[LAK on r²SCAN geometries] amorphous Ga-Zn mixed oxide with a molar Ga-to-Zn ratio of 2:1, O atom (bonded to 2 Ga and 1 Zn; 3.97 Å from the defect) at interstitial H (charge +1; as a hydroxyl; nearest metals Ga at 2.3 Å, Ga at 2.4 Å, Ga at 2.6 Å, Ga at 3.3 Å and Ga at 3.3 Å) (remark: such values missed their lab check; a learned potential made the glass): quadrupole coupling C_Q of ¹⁷O = 4.41 MHz
[DFT (r2SCAN)] intermetallic ScAl (Pm3̄m), freestanding 1.07 nm (111) film, 11 atomic layers, both faces Al-terminated, 300 K, current along [1-21] (remark: not checked against measurements): ballistic conductance per width (Fermi level shifted by -0.2 eV) = 3.45 G₀/nm, ballistic conductance per width (Fermi level shifted by -0.1 eV) = 3.52 G₀/nm, ballistic conductance per width (Fermi level shifted by +0.1 eV) = 4.12 G₀/nm, ballistic conductance per width (Fermi level shifted by +0.2 eV) = 1.64 G₀/nm
[r²SCAN on r²SCAN+rVV10 geometries] Ge(100)-(2×1), with one H on each dimer atom, C atom (in C2H6In; bonded to 3 H and In; one of 2 alike) of reacted InMe3 (split into C2H6In (on Ge) and CH3 (on Ge)), coverage 0.78 per nm² (remark: other products may be lower): Bader charge of C (ground state) = -0.40 e, Bader charge of C (with the core hole, counting its charge) = -1.22 e, adsorbate's gain of Bader electrons with the core hole (which overstates the charge transfer) = 0.34
[ωB97M-V/C-PCM//B3LYP-D4] the aqueous cleavage of the Al-N bond of Al(OH)F(H2O)-NHAl(OH)2(H2O) (a cluster model of AlN) by acid hydrolysis with H3O⁺, 3 further explicit waters, etchant at 1 mol/L, hydrolysis (remark: this method missed its lab check; includes the metal's uptake of water; the metal may hold too few waters; forms with a further bridge, which can be much lower, were left out): Gibbs energy of the reactant complex relative to the separated reactants (25 °C) = -56.2 kJ/mol, Gibbs energy of the transition state relative to the separated reactants (Al-N breaks and H transfer, 25 °C) = 24.7 kJ/mol, Gibbs energy of the product complex relative to the separated reactants (25 °C) = -110.0 kJ/mol
[rev-vdW-DF2] surface reaction CH₃C(O)CHCHCHCH(ads) + O(ads) → CH₂C(O)CHCHCHCH(ads) + OH(ads) on Pt(111) (remark: the barrier may be too low, as DFT didn't follow the whole path): C-H distance in the transition state (breaking bond) = 1.55 Å, H-O distance in the transition state (forming bond) = 1.12 Å, magnitude of the transition state's imaginary frequency (rigid slab) = 465 cm-1, net Bader charge on the adsorbate in the transition state = -0.84 e, zero-point correction to the forward barrier = -0.14 eV
[r²SCAN on HSE06 geometries] zincblende gallium(III) phosphide (F4̄3m), Hᵢ-Mg_Ga, charge -1, spin 1/2, about Cs symmetry, nucleus: Ga with 4 P at 2.37 to 2.49 Å, with the most spin (remark: this charge is never the stable one): net spin on the atom (in its Voronoi cell) = 0.208 electrons
[PBE0-D3(BJ)/SMD//B3LYP-D4] the aqueous cleavage of the Ga-O bond of Ga(OH)2(H2O)-OSi(OH)3 (a cluster model of a silicate of Ga) by H3PO4, 3 further explicit waters, etchant at 1 mol/L, a path on which the metal first binds the new group (remark: this method missed its lab check; includes the metal's uptake of water; the metal may hold too few waters; forms with a further bridge, which can be much lower, were left out): Gibbs energy of the product complex relative to the separated reactants (25 °C) = -21.3 kJ/mol
[HSE06 on r²SCAN geometries] Mn-doped In₂O₃ (Ia-3, 9.5×10²⁰ cm⁻³, 3.12% of In sites substituted), periodic array of neutral dopants, site beside 6 O, at the undoped r2SCAN lattice, site symmetry 2, no spin-orbit coupling (remark: not checked against measurements; another form is close in energy, and other methods may prefer it): mean energy of the majority-spin Mn d level in the conduction band (above the valence band edge) = 3.74 eV, bottom of the majority-spin Mn d level in the conduction band (above the valence band edge) = 3.72 eV, top of the majority-spin Mn d level in the conduction band (above the valence band edge) = 3.77 eV, filling of the majority-spin Mn d level in the conduction band = 0.0 %, share on Mn of the majority-spin Mn d level in the conduction band = 56 %
[DFT (r2SCAN)] amorphous Ga-Zn mixed oxide with a molar Ga-to-Zn ratio of 1:5, 11 O atoms (those within 4 Å of the defect) at an O vacancy (charge +2; the missing O was bonded to 1 Ga and 3 Zn; nearest metals Zn at 2.2 Å, Zn at 2.4 Å, Zn at 2.8 Å, Ga at 2.9 Å and Ga at 3.1 Å) (remark: not checked against measurements; a learned potential made the glass; includes a lasting rearrangement of the glass; without the cell's charged background, about 0.2 eV higher per unit of positive charge): mean initial-state O 1s binding-energy shift (relative to the same atoms without the defect) = 0.16 eV
[HISS] N on O's site with added H near the interface of amorphous Al2O3 on amorphous InGa3Zn2O8, 0.2 Å into the amorphous InGa3Zn2O8 from interface 1 (remark: one site in one model; a nearby site is lower; a lower state of another sort isn't counted; includes a wider rearrangement of the stack; an unsure charge correction; the passivant doesn't stay bonded at the defect; its depth differs with its charge; not checked against measurements): binding energy (positive if bound) relative to a free H atom (Fermi level at the VBM of amorphous InGa3Zn2O8) = 6.85 eV
[harmonic transition-state theory on RPBE//rev-vdW-DF2] *AlH(CH₃)₂Cl + *Cu → *AlH(CH₃)Cl + *Cu(CH₃) on CuAl₂(101) (θ phase, Al/Cu-terminated) (remark: the saddle is only one stage's, and another may be higher; the barrier may be far too high, as the path may not begin at the reactant's lowest pose; DFT didn't follow the whole path): log10 of the backward rate constant in s⁻¹ (300 °C, per site at unit coverages) = 7.7
[r²SCAN-D4/SMD//B3LYP-D4] the aqueous cleavage of the Si-N bond of Si(NH2)2(OH)-NH2 (a cluster model of silicon nitride) by F⁻ with NH4⁺, 3 further explicit waters, etchant at 1 mol/L, its parts already together, associative path (remark: this method missed its lab check; the change with temperature is unreliable; ωB97M-V's Si-N barriers are far below those from measured etch rates): log10 of the Eyring rate per bond in s⁻¹ (80 °C, 1 mol/L of preassociated etchant) = 7.3
[r²SCAN molecular dynamics] α-quartz SiO₂(0001) with 9.7 geminal silanols/nm² and 5.6 added HCl/nm², one impact of a neutral 25 eV Ar atom, incident along the normal, aimed at a point 0.1 Å from the highest Si atom, on a line that passes 1.22 Å from Cl 0.6 Å above the top and 0.10 Å from Si 1.1 Å below the top, slab at 0 K, depths below the host's highest atom, negative above it (remark: the total energy wasn't well conserved; one trajectory, not a mean): kinetic energy of the slab (at 329.4 fs) = 5.52 eV, kinetic energy of the slab (at 532.6 fs) = 3.65 eV
[rev-vdW-DF2//r²SCAN+rVV10] H-covered Si(111) with one adatom bound to each topmost Si, etch step (*Si)GeI3 + H2O(g) → *SiH + GeI3(OH)(g) (H2O breaking the last Ge-Si back bond), 1.15 nm² cell (remark: r2SCAN+rVV10 missed its lab check on barriers; a lower path may exist; a structure isn't fully relaxed): activation barrier (from the adsorbed state) = 2.08 eV, transition-state energy (relative to the separated reactants) = 1.84 eV, reverse barrier (from the adsorbed products) = 1.61 eV, overall barrier (largest rise from any state to a later one, desorption included) = 2.08 eV
[rev-vdW-DF2] subsurface interstitial B under the stepped Rh(211) surface, 1.4 B atoms/nm², most stable site 2.15 to 4.3 Å deep: largest displacement of a host atom = 0.19 Å, strain energy of the host lattice = 0.78 eV
[ωB97M-V//ωB97X-D3(BJ)] gaseous CrCp(OH), name: (cyclopentadienyl)(hydroxo)chromium: ground-state spin multiplicity = 5